Compound; System; Theory; Remark; Result
non-crystalline InGaZnO4; "Ga atom (bonded to 4 O; 2.36 Å from the defect) at an O vacancy (charge +2; the missing O was bonded to 1 In, 1 Ga and 1 Zn; nearest metals In at 2.1 Å, Zn at 2.2 Å, Ga at 2.4 Å, Zn at 2.9 Å and Zn at 3.0 Å)"; DFT (r2SCAN); "such values missed their lab check; a learned potential made the glass"; "⁷¹Ga quadrupolar coupling constant C_Q 21.5 MHz; electric field gradient asymmetry parameter 0.49"
amorphous Ga2O3; Ga atom (bonded to 4 O at 1.80 to 1.85 Å) (the higher in coupling of 2 such), defect-free, quenched sample 4; HSE06 on r2SCAN geometries; "such values missed their lab check; a learned potential made the glass"; ⁷¹Ga quadrupolar coupling constant C_Q 10.3 MHz
a-In–Ga–Zn–O with cation ratio In:Ga:Zn = 1:2:1; "Ga atom (bonded to 4 O; 3.72 Å from the defect) (the higher in coupling of 2 such) at an O vacancy (charge 0; the missing O was bonded to 3 In and 1 Ga; nearest metals In at 1.3 Å, Ga at 2.0 Å, In at 2.4 Å, In at 2.5 Å and Zn at 3.1 Å)"; LAK on r2SCAN geometries; "such values missed their lab check; a learned potential made the glass"; ⁷¹Ga quadrupolar coupling constant C_Q 19.8 MHz
a-In–Ga–Zn–O with cation ratio In:Ga:Zn = 2:1:1; Ga atom (bonded to 4 O at 1.83 to 1.87 Å), pristine, quenched model 7; DFT (r2SCAN); "such values missed their lab check; a learned potential made the glass; the sign means little, as η is near 1"; "⁷¹Ga quadrupolar coupling constant C_Q 7.2 MHz; electric field gradient asymmetry parameter 0.97"